{"compound": "Ba₃LaInS₆", "space_group": "#167", "method": "r2SCAN+rVV10", "electron effective mass [m_0]": 0.54}
{"compound": "NaFeF₃", "space_group": "#63", "method": "r2SCAN+U", "electron effective mass [m_0]": 0.59}
{"compound": "KLiTlF₅", "space_group": "#15", "method": "r2SCAN", "electron effective mass [m_0]": 0.94}
{"compound": "Rb₆AuBr₃Cl₂", "space_group": "#12", "method": "r2SCAN+rVV10", "electron effective mass [m_0]": 0.93}
{"compound": "Rb₆ZnCl₈", "space_group": "#148", "method": "r2SCAN+rVV10", "electron effective mass [m_0]": 0.57}
{"compound": "Dy₃NiAlS₇", "space_group": "#173", "method": "r2SCAN", "electron effective mass [m_0]": 6.00}
{"compound": "RbTiSe₂S", "space_group": "#2", "method": "r2SCAN+rVV10", "electron effective mass [m_0]": 1.80}
{"compound": "Zn4B2S6O25", "space_group": "P-3", "method": "r2SCAN", "electron effective mass [m_0]": 0.60}
{"compound": "RaSr₂Mn₂Si₄O₁₄", "space_group": "#5", "method": "r2SCAN+U", "electron effective mass [m_0]": 6.30}
{"compound": "Li₂MgMn₃O₈", "space_group": "#212", "method": "r2SCAN+U", "electron effective mass [m_0]": 1.40}
{"compound": "NH4MnAs3S6", "space_group": "R3", "method": "r2SCAN", "electron effective mass [m_0]": 1.60}
{"compound": "KPbCoBr₅", "space_group": "#15", "method": "r2SCAN+U+rVV10", "electron effective mass [m_0]": 13.00}
{"compound": "NaCuHfSe₂S", "space_group": "#63", "method": "r2SCAN", "electron effective mass [m_0]": 0.53}
{"compound": "NaInGa2Br8", "space_group": "P-3", "method": "r2SCAN+rVV10", "electron effective mass [m_0]": 0.69}
{"compound": "La₂AgS₄", "space_group": "#14", "method": "r2SCAN", "electron effective mass [m_0]": 1.60}
{"compound": "C₁₂H₂₀N₂O", "space_group": "#4", "method": "r2SCAN+rVV10", "electron effective mass [m_0]": 7.70}
{"compound": "C₂₄H₁₆N₂", "space_group": "#2", "method": "r2SCAN+rVV10", "electron effective mass [m_0]": 1.60}
{"compound": "rhombohedral CrBr₃", "method": "r2SCAN+U+rVV10", "electron effective mass [m_0]": 4.50}
{"compound": "Tl2PuCl6", "space_group": "C2/m", "method": "r2SCAN+rVV10", "electron effective mass [m_0]": 14.00}
{"compound": "Gd3Lu5O12", "space_group": "P1", "method": "r2SCAN", "electron effective mass [m_0]": 0.54}
{"compound": "Ca₂ZnP₂", "space_group": "#194", "method": "r2SCAN", "electron effective mass [m_0]": 0.44}
{"compound": "Sr3(BO3)2", "space_group": "Pnnm", "method": "r2SCAN", "electron effective mass [m_0]": 0.54}
{"compound": "K₂IF₇", "space_group": "#15", "method": "r2SCAN", "electron effective mass [m_0]": 6.30}
{"compound": "K3Ag3Ta2S8", "space_group": "C2/c", "method": "r2SCAN+rVV10", "electron effective mass [m_0]": 3.90}
{"compound": "BaUCl6", "space_group": "R-3", "method": "r2SCAN+U", "electron effective mass [m_0]": 37.00}
{"compound": "C₃₂H₂₄N₂O₈Rh₂", "space_group": "#12", "method": "r2SCAN+rVV10", "electron effective mass [m_0]": 2.80}
{"compound": "beta-Mn₂GeO₄", "method": "r2SCAN+U", "electron effective mass [m_0]": 0.36}
{"compound": "AgAlSeS", "space_group": "#24", "method": "r2SCAN", "electron effective mass [m_0]": 0.22}
{"compound": "UGeMoO₆", "space_group": "#102", "method": "r2SCAN+U", "electron effective mass [m_0]": 2.30}
{"compound": "LiSmS2", "space_group": "R-3m", "method": "r2SCAN", "electron effective mass [m_0]": 0.47}
{"compound": "CsSrGaS₃", "space_group": "#63", "method": "r2SCAN+rVV10", "electron effective mass [m_0]": 0.43}
{"compound": "Ra₂HfS₄", "space_group": "#139", "method": "r2SCAN+rVV10", "electron effective mass [m_0]": 0.29}